First-principles data

We ran SCAN on a nanosheet of Si₂Te₂I (P1̄, triclinic) (2L) and found that its IP is 5.09 eV. We ran PBEsol+D3 on a nanosheet of CdCl2-type CdBr₂ (R3̄m, rhombohedral) (3L) and found that its IP is 7.30 eV. When a sheet of PdSnSe4 (P2/m) (2 layers) is calculated with r2SCAN+rVV10, the IP is 5.80 eV. When the (100) face of KZrF₅ (Immm, orthorhombic) (10.4-Å-thick slab) is calculated with r2SCAN, the IP is 8.35 eV. We ran N12-SX on the (100) face of ordered AgCl₀.₅Br₀.₅ (Fmm2, orthorhombic) (11.2-Å-thick slab) and found that its IP is 6.68 eV. When a nanosheet of InSbSe is calculated with SG4 (remark: doubtful), the IP is 5.06 eV. When the (100) surface of Ca4ZnO5 (I4) (11.0 Å film) is calculated with HSE06, the IP is 4.89 eV. We ran HSE06+D3 on a nanosheet of HfP₂O₆F₂ (P3̄m1, trigonal) (3L) and found that its IP is 9.23 eV. We ran BEEF-vdW on the (100) surface of LaZnPO (P4/nmm) (8.0 Å film) and found that its IP is 4.14 eV. We ran rev-vdW-DF2 on a nanosheet of Ag₂WSe₄ and found that its IP is 5.25 eV. When the (0001) face of Fr₂ThI₆ (P3̄m1, trigonal) (13.7-Å-thick slab) is calculated with HSE06, the IP is 6.54 eV. When a sheet of VPt2SSe5 (Cm) (2 layers) is calculated with r2SCAN+D3(BJ) (remark: doubtful), the IP is 5.51 eV. We ran rVV10 on a nanosheet of Sn₃Ge₂S₅Se₅ (Cm, monoclinic) (1L nanosheet) (remark: doubtful) and found that its IP is 5.98 eV. We ran PBEsol+D3(BJ) on the (100) face of ordered Cd₀.₄Zn₀.₆S (C2, monoclinic) (13.2-Å-thick slab) and found that its IP is 5.59 eV. When a nanosheet of MgTe (R3̄m, rhombohedral) (2L) is calculated with TASK, the IP is 6.14 eV. When the (112̄0) face of CdZn₂S₃ (R3m, rhombohedral) (3.9-Å-thick slab) is calculated with HISS, the IP is 7.21 eV.